Q: What does HSE give for the (B(Mg) + Na(Mg)) complex in rock salt MgO (defect charge +1, electron spin 1/2, point symmetry ~C1)?
A: The sum of B atomic spin populations is 0.00 electrons, the sum of Mg atomic spin populations is -0.01 electrons, the sum of Na atomic spin populations is 0.00 electrons and the sum of O atomic spin populations is 1.01 electrons.

Q: What does HSE give for B on C's site next to Sc on Si's site in 4H-SiC (P63mc) (4H polytype, charge -1, spin 1/2, on the hexagonal site of C and the quasi-cubic site of Si, about Cs symmetry)?
A: The sum of B atomic spin populations is 0.55 electrons, the sum of C atomic spin populations is 0.17 electrons, the sum of Sc atomic spin populations is 0.20 electrons and the sum of Si atomic spin populations is 0.08 electrons.

Task: estimate the DD-PBE0 on HSE06 geometries result for the (O(N) + Va(B)) complex in cubic BN (q = -1, S = 1/2, approximate Cs symmetry).
Answer: sum of B atomic spin populations -0.01 electrons, sum of N atomic spin populations 1.01 electrons and sum of O atomic spin populations 0.00 electrons